| compound | space group | case | functional | remark | result | experiment |
|---|---|---|---|---|---|---|
| rhombohedral Mg2CdZnO4 | R3m | under an applied pressure of 4.5 GPa | PBE | - | unit-cell parameter a 3.072 Å; lattice constant c 30.62 Å; D_calc 5.780 g/cm3; mean nearest-neighbor separation 2.153 Å; shortest O–neighbor distance in the first coordination shell 2.109 Å; d_max from O to its first coordination shell 2.341 Å | - |
| trigonal ordered Mg0.5Cd0.5Te | P3m1 | under biaxial strain of +1.5% in the (0001) plane | PBEsol | - | strain component in the direction normal to (0001) -1.260 % | - |
| tetragonal titanium dioxide | P42/nmc | at the lattice parameters of HfO2 | HSE06 | - | calculated bandgap energy 3.17 eV | unstrained TiO2 (phase not stated): band gap 3.0 eV (bulk) |
| monoclinic Sc2GaAlO6 | Cm | - | MACE-MPA-0 (machine-learned potential) | - | average volume per atom 11.3 Å^3/atom | - |
| tetragonal Ti2CN | P4/mmm | uniaxial strain ε = -1% along [100] | r2SCAN | - | electronic density of states at the Fermi level N(EF) 0.301 states/eV per atom; average vF 6.307 10⁵ m/s; energy relative to the unstrained structure 1.562 meV/atom; uniaxial stress σ (positive in tension) -5.176 GPa | - |
| tetragonal Au5HCl4 | I4/mmm | under an applied pressure of 4.5 GPa | r²SCAN+D3(BJ) | - | unit-cell parameter a 9.936 Å; lattice constant c 4.129 Å; D_calc 9.188 g/cm3; mean nearest-neighbor separation 2.165 Å; shortest Cl–neighbor distance in the first coordination shell 2.408 Å; d_max from Cl to its first coordination shell 2.408 Å | - |
| cubic Ba2AsTaO6 | Fm-3m | - | LDA | - | E_f -2.82 eV/atom | - |
| monoclinic Ta3VO10 | Pm | under an applied pressure of 5 GPa | r2SCAN | - | unit-cell parameter a 3.854 Å; lattice parameter b 3.761 Å; lattice constant c 12.65 Å; D_calc 6.828 g/cm3; mean nearest-neighbor separation 1.850 Å; shortest V–neighbor distance in the first coordination shell 1.605 Å | - |
| alpha-silicon nitride | - | under biaxial strain of +2.4% in the (10-10) plane | r2SCAN | doubtful | harmonic mean of the directional hole effective masses 1.465 mₑ | - |
| orthorhombic perovskite barium titanate | - | - | r2SCAN | - | calculated minimum direct energy gap 3.045 eV | BaTiO3 (tetragonal, P4mm): smallest direct gap 3.13 eV (single crystal, 298 K, from k^2 extrapolation, optical absorption edge) |
| orthorhombic AgGaOSe | Pmm2 | under an applied pressure of 2 GPa | PBE+D3(BJ) | - | electronic density of states near the Fermi level (within about 0.2 eV) 0.341 states/eV per atom; average vF 6.072 10⁵ m/s | - |
| Ni | Fm-3m | - | revPBE | - | total magnetic moment per atom 0.63 μB per atom | saturation moment per atom 0.6 μB (bulk value) |